| crystal | symmetry | case | functional | remark | defect formation enthalpy ΔHf [eV] |
|---|---|---|---|---|---|
| ordered MoS1.5Se0.5 | P3m1 | neutral S_Se, 24-atom cell, from the pure elements | PET-OMat-S+D3(BJ) (machine-learned potential) | - | -0.55 |
| Hf3ZrN4 | P4/mmm | neutral Zr vacancy, 32-atom cell, from the pure elements | LAK | doubtful: it includes the strain energy of another functional's geometry | 1.11 |